{"compound": "Fe9Hf2Sc", "space_group": "R-3m, #166", "system": "V(Hf)[0] center, pure-element reservoirs, 36-atom supercell", "method": "PBEsol", "remark": "doubtful: it relaxed to a cell whose proportions differ from the given one's by over 8%", "energy of formation [eV]": 4.14}
{"compound": "IrPtGe4", "system": "(110) film, about 8 Å thick, with Ru for the outermost Ir", "method": "optB88-vdW", "DOS near E_F (about ±0.2 eV) [states/eV per atom]": 0.516}
{"compound": "Y3NiGa3Si2", "space_group": "P31m", "system": "neutral Si-on-Ga antisite, 27-atom cell, from the pure elements", "method": "HSE06", "remark": "doubtful: it includes the strain energy of another functional's geometry", "energy of formation [eV]": 0.44}
{"compound": "BiFe2NaO6", "space_group": "R3, #146", "system": "V(Bi)[0] center, pure-element reservoirs, 40-atom supercell", "method": "HSE06", "remark": "doubtful: it includes the strain energy of another functional's geometry", "energy of formation [eV]": 7.10}
{"compound": "ordered YAs0.2Sb0.8", "space_group": "I4/mmm, #139", "method": "r²SCAN+rVV10", "DOS near E_F (about ±0.2 eV) [states/eV per atom]": 0.095}
{"compound": "Cu6Pt", "space_group": "R-3, #148", "system": "V(Pt)[0] center, 28-atom supercell, Cu-rich conditions", "method": "r2SCAN", "energy of formation [eV]": 1.30}
{"compound": "Co3Ni5", "space_group": "Cmmm", "system": "Au substituting for Ni (site 3 of 3), 1 in 20", "method": "PBEsol", "lattice parameter along the a axis [Å]": 6.943, "b lattice parameter [Å]": 7.063, "length of lattice vector c [Å]": 3.466, "doped-site bond distance d_avg, averaged over the 12 nearest neighbours [Å]": 2.536, "relative change in volume per atom [%]": 2.150}
{"compound": "Cu6Au5Ni (010) surface", "space_group": "Cmmm, #65", "system": "5.8 Å thick", "method": "HISS", "remark": "doubtful", "E_vac − E_F [eV]": 4.72}
{"compound": "rock salt NbC", "space_group": "Fm-3m, #225", "system": "Ba(Nb) center, substitution level 1/16", "method": "LAK", "DOS near E_F (about ±0.4 eV) [states/eV per atom]": 0.338}
{"compound": "ZnSrSi (11-20) surface", "space_group": "P6_3/mmc, #194", "system": "6.4 Å thick", "method": "PET-OMAD-S (machine-learned potential)", "E_surf [J m-2]": 1.07}
{"compound": "Ni4PtCo2 (010) surface", "space_group": "Imm2, #44", "system": "8.7 Å thick", "method": "r²SCAN-L", "E_vac − E_F [eV]": 4.82}
{"compound": "Pt3Co", "system": "(111) thin film, ~11 Å thick, outermost Co replaced by Fe", "method": "HSE03", "net spin moment [Bohr magnetons per atom]": 0.94}
{"compound": "Au3Bi5Sb", "space_group": "P31m", "system": "(10-10) surface, 17.6 Å film", "method": "PBEsol", "E_vac − E_F [eV]": 4.12}
{"compound": "Pd2Pt4V", "space_group": "C2/m, #12", "method": "r²SCAN+SOC", "DOS near E_F (about ±0.2 eV) [states/eV per atom]": 0.911}
{"compound": "Zn2CdS3", "space_group": "Imm2, #44", "method": "r2SCAN", "mean atomic volume [Å3/atom]": 21.3}
{"compound": "MnS2O6F2", "space_group": "P-3", "system": "sheet, 2 layers", "method": "HSE06+D3(BJ)", "computed E_g [eV]": 6.24}